At the r²SCAN ΔSCF on r²SCAN+rVV10 geometries level, a Zr atom (bonded to 4 Cl, and to Ge of the surface) of intact adsorbed ZrCl4 on bare Ge(100), with buckled dimers (p(2×2)) (coverage 0.78 per nm²) (remark: not checked against measurements; less sure for a transition metal in a compound) shows an initial-state part of the Zr 3d5/2 shift (relative to Zr bonded to 4 Cl in gaseous ZrCl4) of -0.57 eV.